First-principles data

K₃Pr₂AcSe₆ (space group C2/m) by r²SCAN+rVV10 shifted to the HSE06 gap → refractive index at 589 nm (perpendicular to the ab plane) 2.28, refractive index at 589 nm (along b) 2.45, refractive index at 589 nm (along a) 2.45
Cs₃Tb₂DyS₆ (space group C2/m) by r²SCAN+rVV10 shifted to the HSE06 gap → refractive index at 589 nm (perpendicular to the ab plane) 2.23, refractive index at 589 nm (along a) 2.31, refractive index at 589 nm (along b) 2.31
AgTaTeO₆ (space group P3̄1c) by r²SCAN shifted to the HSE06 gap → refractive index at 589 nm (across c) 2.16, refractive index at 589 nm (along c) 1.99
USnS4 (space group C2/m) by r²SCAN+rVV10 shifted to the HSE06 gap → refractive index at 589 nm (perpendicular to the bc plane) 2.80, refractive index at 589 nm (along c) 3.94, refractive index at 589 nm (along b) 3.92
C₆H₈N₂NiO₄S (space group Cmcm) by r²SCAN+rVV10 shifted to the HSE06 gap → refractive index at 589 nm (along a) 1.88, refractive index at 589 nm (along b) 1.73, refractive index at 589 nm (along c) 1.99
Ba₄N₂HCl (space group R3̄m) by r²SCAN+rVV10 shifted to the HSE06 gap → refractive index at 589 nm (across c) 2.53, refractive index at 589 nm (along c) 2.55
K₃RhCl₆ (space group P2₁/c) by r²SCAN+rVV10 shifted to the HSE06 gap → refractive index at 589 nm (at 29° from c) 1.84, refractive index at 589 nm (along b) 1.84, refractive index at 589 nm (at 11° from a) 1.86
Li₃TcH₇ (space group P1) by r²SCAN shifted to the HSE06 gap → refractive index at 589 nm (at 7° from c) 2.25, refractive index at 589 nm (nearly perpendicular to the ac plane) 2.57, refractive index at 589 nm (at 8° from a) 2.62
Ca₃PdAs₂ (space group Pnma) by r²SCAN shifted to the HSE06 gap → refractive index at 589 nm (along a) 3.39, refractive index at 589 nm (along b) 3.79, refractive index at 589 nm (along c) 3.54
KNaCd2Br6 (space group R3) by r²SCAN+rVV10 shifted to the HSE06 gap → refractive index at 589 nm (across c) 1.96, refractive index at 589 nm (along c) 1.97
Cs₂Ga₃ (space group I4/mmm) by r²SCAN shifted to the HSE06 gap → refractive index at 589 nm (across c) 4.53, refractive index at 589 nm (along c) 4.87
ordered YAgTe₁.₅S₀.₅ (space group Cm) by r²SCAN+rVV10 shifted to the HSE06 gap → refractive index at 589 nm (at 8° from c) 3.55, refractive index at 589 nm (along b) 3.67, refractive index at 589 nm (nearly perpendicular to the bc plane) 3.71
Li₂AgHgF₈ (space group P1̄) by r²SCAN shifted to the HSE06 gap → refractive index at 589 nm (at 49° from c) 1.51, refractive index at 589 nm (at 41° from c) 2.12, refractive index at 589 nm (at 46° from b) 4.06
TbErI₆ (space group C2) by r²SCAN+rVV10 shifted to the HSE06 gap → refractive index at 589 nm (perpendicular to the ab plane) 2.15, refractive index at 589 nm (along a) 2.20, refractive index at 589 nm (along b) 2.20
NaNdS₂ (space group R3̄m) by r²SCAN shifted to the HSE06 gap → refractive index at 589 nm (across c) 2.40, refractive index at 589 nm (along c) 2.25
C10H24N2O4 (space group C2/m) by r²SCAN+rVV10 shifted to the HSE06 gap → refractive index at 589 nm (at 35° from c) 1.48, refractive index at 589 nm (along b) 1.53, refractive index at 589 nm (at 11° from a) 1.58